crystal & case & functional & Si-Si distance at the transition state (a bond that the reaction forms, shorter of two) [Å] & Si-Si distance at the transition state (a bond that the reaction forms, longer of two) [Å] & Si-Si distance at the transition state (a bond that the reaction breaks) [Å] & lower bound on the transition state's imaginary frequency [cm-1] \\
\hline
otherwise Cl-saturated Si(001)(2×1) & reaction Si4H10(g) → Si2H5* + Si2H5* (dissociative adsorption) at the two atoms of one dimer (bare Si and bare Si), A = 2.36 nm² per surface cell & r2SCAN+rVV10 & 2.67 & 2.83 & 2.51 & 94 \\